First-principles data

Crystal  Symmetry  Functional  Remark  Result  measured
Sc2YAlO6  Cm  GGA-PBEsol  doubtful  harmonic mean of the directional hole effective masses 1.196 mₑ  -
wurtzite CuCl  P63mc  PBE0  -  calculated bandgap 2.33 eV  CuCl (F-43m): band gap = 3.4 eV (direct)